{"compound": "AlN", "space_group": "#186", "system": "ordered Ga-for-Al substitution (1 per 2 Al sites), B4 parent lattice, cell formula AlGaN2, cell symmetry P3m1, total charge 0, complete (0001) planes of Ga, [0001] tensile test under uniaxial stress conditions", "method": "r2SCAN meta-GGA", "transverse strain along [2-1-10] at 1% tensile strain [%]": -0.2, "transverse strain along [2-1-10] at 2.5% tensile strain [%]": -0.4, "transverse strain along [2-1-10] at 5% tensile strain [%]": -0.8, "transverse strain along [2-1-10] at 7.5% tensile strain [%]": -1.0, "transverse strain along [2-1-10] at 10% tensile strain [%]": -1.2, "transverse strain along [2-1-10] at 12.5% tensile strain [%]": -1.3}
{"compound": "AsGa", "space_group": "#216", "system": "relaxed [100] tensile loading at a fixed hydrostatic pressure of 8 GPa, with the pressurized crystal as the stress and strain reference", "method": "r2SCAN meta-GGA", "remark": "past the first instability in r2SCAN", "strain perpendicular to both the pulling direction and [010] at 27.5% axial extension [%]": -6.9, "strain perpendicular to both the pulling direction and [010] at 28.7% axial extension [%]": -7.3, "strain perpendicular to both the pulling direction and [010] at 30% axial extension [%]": -7.7, "strain perpendicular to both the pulling direction and [010] at 32.5% axial extension [%]": -9.0}
{"compound": "GaN", "space_group": "#186", "system": "wurtzite, [2-1-10] tension under constant 2 GPa hydrostatic tensile stress, other stress components relaxed, stress and strain relative to the hydrostatic state", "method": "r2SCAN meta-GGA", "transverse strain along [0001] at 30% tensile strain [%]": -5.1}
{"compound": "CoSi2", "space_group": "#225", "system": "cubic fluorite, compressed along [110] with the remaining strain components free to relax", "method": "r2SCAN meta-GGA", "[001] lateral strain at a longitudinal compressive strain of 0.8% [%]": 0.5, "[001] lateral strain at a longitudinal compressive strain of 2% [%]": 1.2, "[001] lateral strain at a longitudinal compressive strain of 4% [%]": 2.6}
{"compound": "Si", "space_group": "#227", "system": "[110] compression with full transverse and shear relaxation", "method": "r2SCAN meta-GGA", "[001] lateral strain at a longitudinal compressive strain of 12% [%]": 3.4, "[001] lateral strain at a longitudinal compressive strain of 14% [%]": 3.7, "[001] lateral strain at a longitudinal compressive strain of 15% [%]": 3.7, "[001] lateral strain at a longitudinal compressive strain of 16% [%]": 3.7}
{"compound": "TaN", "space_group": "P-6m2", "system": "WC-type structure, under a constant hydrostatic pressure of 4 GPa, in tension along [0001], other stresses relaxed, stress and strain counted from the hydrostatic state", "method": "r2SCAN meta-GGA", "strain perpendicular to both the pulling direction and [2-1-10] at 15% axial extension [%]": -1.7}
{"compound": "LiNbO3", "space_group": "#161", "system": "LiNbO3-type, uniaxial tension along [10-11], other stress components relaxed", "method": "r2SCAN meta-GGA", "remark": "the structure may change to another form before the highest stress; past the first instability in r2SCAN", "strain perpendicular to both the pulling direction and [-12-10] at 22.5% axial extension [%]": -2.6}
{"compound": "Si2W", "space_group": "#139", "system": "C11b crystal, pulled along [100], hydrostatic confining pressure held at 8 GPa, other stresses relaxed, stress and strain exclude the hydrostatic preload", "method": "r2SCAN meta-GGA", "remark": "past the first instability in r2SCAN", "strain perpendicular to both the pulling direction and [010] at 15% axial extension [%]": -1.7, "strain perpendicular to both the pulling direction and [010] at 16.2% axial extension [%]": -1.7, "strain perpendicular to both the pulling direction and [010] at 17.5% axial extension [%]": -1.7}